Compound, Functional, Shortest bond from adsorbate Ta to surface N [Å], Shortest bond from adsorbate Ta to surface Ta [Å], Shortest bond from adsorbate Cl to surface Ta [Å], Longest Ta-Cl bond length within the adsorbate [Å]
TaCl5 adsorbed on N-terminated ε-TaN(10-11), rev-vdW-DF2, 1.95, 3.17, 2.53, 2.91